First-principles data

| Compound | System | Method | Remark | Shortest bond length W-W [Å] | Longest bond length W-W [Å] | Bond length W-Br (to the adsorbate) [Å] |
|---|---|---|---|---|---|---|
| clean W(110) | surface W atom (bonded to 10 W, and to Br of the adsorbate; level with the adsorbate-free surface's top heavy atom; one of 6 alike) beside intact adsorbed HfBr4, surface coverage 0.88 nm⁻² | r2SCAN+rVV10 | at best metastable, as a reacted form is lower | 2.71 | 3.17 | 2.86 |